DFT results

We ran rev-vdW-DF2 on the reaction Mo(NH2)* → Mo(NH)* + H* on Mo/N-terminated β-Mo2N(001) (remark: this method missed its lab check) and found that its forward barrier E_a,fwd, referenced to the adsorbed reactant is 1.25 eV.

When cyclo[CCHCHCHCH]_ads → cyclo[CCCHCHCH]_ads + H_ads at the Al/Rh-terminated RhAl(110) surface is calculated with optB88-vdW//rev-vdW-DF2 (remark: not checked against measurements), the reaction energy for separately adsorbed reactants and products is -0.07 eV.

We ran HSE06 hybrid DFT on phosphorus replacing silicon (P_Si) in sinoite (N2OSi2) (charge -2, spin 1/2, about C1 symmetry, nucleus: P with 1 O at 1.63 Å and 1 N at 1.76 Å, part of the defect and with the most spin) (remark: this charge is never the stable one; the isotropic part lacks core polarization) and found that its smallest-magnitude principal value of the ³¹P hyperfine tensor is -11.3 MHz, its intermediate-magnitude principal value of the ³¹P hyperfine tensor is -45.5 MHz and its ³¹P HFC A_zz (principal value of largest magnitude) is 873 MHz.

We ran ωB97M-V//ωB97X-D3(BJ) on gaseous NiHCl (name: chlorohydridonickel) and found that its GS spin multiplicity is 3.

When the reaction RuO4 → RuO3* + O* on bare Cu(111) (0.88 nm² cell) is calculated with rev-vdW-DF2//r²SCAN+rVV10 (remark: not checked against measurements), the ΔE_r for forming the adsorbed products from the non-interacting reactants, with the surface annealed is -2.19 eV.

When gaseous CoF(OH) (name: fluoro(hydroxo)cobalt) is calculated with r²SCAN-D4//ωB97X-D3(BJ) (remark: not checked against measurements), the adiabatic ionisation energy is 9.61 eV, the vertical electron affinity is 1.63 eV, the adiabatic electron affinity E_ea is 1.70 eV and the VDE (anion) is 1.98 eV.

We ran r2SCAN meta-GGA on an O atom (bonded to 3 Ga; 2.97 Å from the defect) at interstitial H (charge -1; as a hydroxyl; nearest metals Ga at 2.3 Å, Ga at 2.5 Å, Ga at 2.6 Å, Ga at 2.9 Å and Ga at 3.2 Å) in Ga2O3 (amorphous) (remark: not checked against measurements; a learned potential made the glass; metals trap two of the electrons, and in HSE06 such forms are almost never as stable as charge +1; includes a lasting rearrangement of the glass; without the cell's charged background, about 0.2 eV higher per unit of positive charge; with the core hole its sign may differ) and found that its O 1s BE shift (initial state only) vs. mean O BE of the defect-free film is -0.06 eV and its initial-state contribution to the O 1s binding energy shift, referenced to the same atom with no defect present is 0.30 eV.

We ran PBE0-D3(BJ)/SMD//B3LYP-D4 on Ge-O cleavage by aqueous HO2⁻ (O-O bond preserved) in a Ge(OH)3-OGe(OH)3 cluster representing GeO2 (3 extra explicit H2O, [etchant] = 1 M, associative pathway) (remark: this method missed its lab check; the change with temperature is unreliable) and found that its lg(k/s⁻¹) per bond from Eyring theory at 80 °C and c(etchant) = 1 mol/L is 7.2.

We ran CCSD(T)//ωB97X-D3(BJ) on the gas-phase ion-pair formation e⁻ + TeO2Cl2 → TeOCl2⁺ + O⁻ + e⁻ (remark: not checked against measurements) and found that its thermochemical onset at 0 K is 11.14 eV.

When RuO4 adsorbed on a full inhibitor layer of butanal (bound by butanal → C4H8O*; 0.9 per nm²) on amorphous Si3N4 with 4.3 NH2 and 4.3 NH per nm² (1.16 nm² cell) is calculated with transition-state theory on HSE06-D3(BJ)//r²SCAN+rVV10 (remark: not checked against measurements; one patch of a glass that a learned potential made; the slab has a lower form; with estimated vibrations), the Arrhenius E_a for molecular desorption at 250 °C is 0.62 eV, the log10 of the molecular desorption rate constant in s⁻¹ at 150 °C is 8.0, the log10 of the molecular desorption rate constant in s⁻¹ at 250 °C is 9.5 and the log10 of the molecular desorption rate constant in s⁻¹ at 350 °C is 10.4.

When 3C-SiC (F-43m) at a substitutional N doping level of 4.5×10²⁰/cm³ (0.926% of C sites) (non-SOC calculation, ordered array of neutral impurities, host at its undoped r2SCAN lattice constants) is calculated with LAK on r²SCAN geometries (remark: not checked against measurements), the height of the Fermi level above the conduction band bottom for rigid-band doping of the pure crystal to the same free-electron density is 0.295 eV and the DOS(E_F) of the pristine host under equivalent rigid-band electron doping is 2.4e+21 per eV per cm³.

We ran r2SCAN meta-GGA on an O atom (bonded to 3 In; to 3 In and 1 Zn without the defect; 2.64 Å from the defect) at an O vacancy holding one H (charge +1; as H on metal; the missing O was bonded to 1 In, 1 Ga and 2 Zn; nearest metals Ga at 1.7 Å, Zn at 2.1 Å, In at 2.5 Å, Zn at 2.8 Å and Zn at 3.5 Å) in In-Ga-Zn oxide (amorphous, 4:2:3 metal atomic ratio) (remark: not checked against measurements; a learned potential made the glass; without the cell's charged background, about 0.2 eV higher per unit of positive charge; with the core hole its sign may differ) and found that its O 1s BE shift (initial state only) vs. mean O BE of the defect-free film is 0.01 eV and its initial-state contribution to the O 1s binding energy shift, referenced to the same atom with no defect present is -0.01 eV.

We ran ωB97M-V//ωB97X-D3(BJ) on the gas-phase dissociative electron attachment e⁻ + WOCl4(OMe2) → WCl4(OMe2) + O⁻ (remark: not checked against measurements) and found that its thermochemical onset at 0 K is 4.22 eV.

When the Pd + Pb system (two neutral atoms in free space) (b = 0 trajectory on the lowest electronic state found, as a function of relative translational energy) is calculated with scalar-relativistic LDA (remark: not checked against measurements; lacks spin-orbit coupling, which matters here), the distance of closest approach at 1 eV is 1.914 Å, the distance of closest approach at 3 eV is 1.852 Å, the distance of closest approach at 10 eV is 1.712 Å, the distance of closest approach at 30 eV is 1.521 Å and the distance of closest approach at 100 eV is 1.261 Å.

When Ge migration by the vacancy mechanism in NiAl (Pm-3m) (on Al's site, paired with a vacancy of Al) is calculated with r2SCAN meta-GGA, the QTAIM charge of Ge in the ground-state configuration is -0.13 e, the magnetic moment of Ge in the lowest-energy state is 0.0 μ_B, the ground-state relaxation volume is -6.2 Å³, the shortest Ge-Ni distance in the lowest-energy state is 2.41 Å and the shortest Ge-Al distance in the lowest-energy state is 2.80 Å.

We ran HSE06 ΔSCF on r²SCAN geometries on calcium replacing zirconium (Ca_Zr) in monoclinic O2Zr (P2_1/c, #14) (charge -2, atom: Zr with 7 O at 1.96 to 2.32 Å, 3.9 Å from the defect) (remark: such values missed their lab check, which had only other elements) and found that its Zr 3d BE shift vs. pristine crystal is -0.53 eV.